| crystal | space group | case | functional | result |
|---|---|---|---|---|
| HfTi3N4 | P4/mmm | C substituting for N (next to 6 Ti), 25% C | GGA-PBE | cell parameter a 3.085 angstrom; lattice parameter c 8.734 angstrom; average nearest-neighbor distance at the 6-coordinate dopant site 2.135 angstrom; volumetric strain based on volume per atom 1.551 % |
| gamma′-Co3Nb(111) surface | - | slab thickness = 8.3 Å | GGA-PBE | work function 4.83 eV |